DFT results

Q: What does r²SCAN+D3(BJ) give for tin substituting for indium in HgIn in R-3m, no. 166 (+2.4% (0001) epitaxial strain, dopant fraction 1/16)?
A: The density of states within about 0.4 eV of the Fermi level is 0.414 states/eV per atom.

Q: What does DFT (PBEsol) give for the (010) surface plane of Sc4InN5 in Immm, no. 71 (film thickness 6.8 Å)?
A: The electron affinity is 3.21 eV.

Q: What does DFT (PBEsol) give for In5PAs4 in R3m, no. 160?
A: The lowest optical phonon at the zone centre (negative if imaginary) is 31.22 cm⁻¹.

Task: estimate the rVV10 result for the (11-20) surface of hexagonal FeTe in P63/mmc (8.0 Å film).
Answer: net moment 0.80 μB per atom

Q: What does vdW-DF-C09 give for a neutral Li vacancy in layered LiCoO2 in R-3m (28-atom cell)?
A: The net spin moment of the cell is 0.985 μB and the largest spin moment on one atom is 0.124 μB.

Q: What does PET-OMat-S (machine-learned potential) give for IrCoSi2 in P2_1, no. 4?
A: The energy of formation is -0.57 eV per atom.

Task: estimate the rev-vdW-DF2 result for MoReS2Se2 in Cm.
Answer: density of states within about 0.2 eV of the Fermi level 0.417 states/eV per atom

Task: estimate the DFT (PBEsol) result for AlInPAs in I212121.
Answer: energy of formation -0.35 eV per atom

Q: What does revPBE give for tin substituting for bismuth in InBi in P4/nmm, no. 129 (6.25% Sn doping)?
A: The density of states within about 0.4 eV of the Fermi level is 0.370 states/eV per atom.

Task: estimate the DFT (PBEsol) result for HfTiO4 in I4_1/amd, no. 141.
Answer: volume 12.0 Å³ per atom

Task: estimate the revPBE+D3(BJ) result for the (11-20) surface of InBP2 in R3m (7.4 Å film) (remark: doubtful: it includes the strain energy of another functional's geometry).
Answer: surface energy 0.49 J/m²

Task: estimate the HSE06@PBE result for Hf2ZrSi3N8 in P1, no. 1.
Answer: theoretical band gap 4.00 eV

Q: What does r2SCAN meta-GGA give for a neutral carbon vacancy (next to 6 Ta) in ZrTa2C3 in P-3m1, no. 164 (cell size N_atoms = 24)?
A: The density of states within about 0.4 eV of the Fermi level is 0.281 states/eV per atom.

Task: estimate the DFT (PBEsol) result for the (110) surface plane of RuNiSi2 in P4/mmm, no. 123 (film thickness 4.1 Å).
Answer: mean distance to the nearest neighbour 2.400 Å, distance between the film's outermost nuclei 2.074 Å and shortest distance between two atoms 2.380 Å

Q: What does PBE+D3(BJ) give for a neutral platinum vacancy (site 1 of 3) in SnPt3S2Se6 in P3m1, no. 156 (cell size N_atoms = 36) (remark: doubtful: it relaxed to a cell whose proportions differ from the given one's by over 8%)?
A: The density of states within about 0.4 eV of the Fermi level is 0.328 states/eV per atom.

Task: estimate the DFT-LDA result for the (001) surface of Pb3S2Se in Immm (6.3 Å film) (remark: doubtful: it includes the strain energy of another functional's geometry).
Answer: surface energy 0.85 J/m²